## lone W adatom on 3% biaxially compressed Cu(100)
RPBE results
remark: the same calculation in r2SCAN+rVV10 missed its lab check on metal adatoms; the adatom is metastable, as it's lower once it enters or rearranges the surface; functionals disagree on its spin
adatom adsorption energy, E_ads = E(slab+atom) − E(slab) − E(atom): -2.994 eV

## N adatom on Rh(111)
r2SCAN+rVV10 results
remark: not checked against measurements; the slab's magnetism may be an artefact
adatom adsorption energy, E_ads = E(slab+atom) − E(slab) − E(atom): -5.338 eV

## Cu/Pt(111) (single adatom, 3% biaxial tensile strain)
PBEsol results
remark: the same calculation in r2SCAN+rVV10 missed its lab check on metal adatoms
adatom adsorption energy, E_ads = E(slab+atom) − E(slab) − E(atom): -3.747 eV

## lone Ir adatom on an octahedrally coordinated (1T) PtSe2 monolayer
r2SCAN+rVV10 results
remark: this method missed its lab check on metal adatoms; the adatom is metastable, as it's lower once it enters or rearranges the surface
adatom adsorption energy, E_ads = E(slab+atom) − E(slab) − E(atom): -3.834 eV

## Co/Au(111) (single adatom, 3% biaxial tensile strain)
PBEsol results
remark: the same calculation in r2SCAN+rVV10 missed its lab check on metal adatoms
adatom adsorption energy, E_ads = E(slab+atom) − E(slab) − E(atom): -3.448 eV

## a single Sn adatom on monolayer h-BN
HSE06+D3(BJ)//r2SCAN+rVV10 results
remark: the same calculation in r2SCAN+rVV10 missed its lab check on metal adatoms
adatom adsorption energy, E_ads = E(slab+atom) − E(slab) − E(atom): -0.587 eV

## Pb adatom on Ir(100)
RPBE results
remark: the same calculation in r2SCAN+rVV10 missed its lab check on metal adatoms
adatom adsorption energy, E_ads = E(slab+atom) − E(slab) − E(atom): -4.552 eV

## single Pd adatom on a pseudomorphic Pd bilayer on the Mo(110) surface
PBEsol results
remark: the same calculation in r2SCAN+rVV10 missed its lab check on metal adatoms; the adatom is partly embedded, or the surface buckles under it; probably depends on the cell's size; the added element's arrangement is assumed
adatom adsorption energy, E_ads = E(slab+atom) − E(slab) − E(atom): -3.532 eV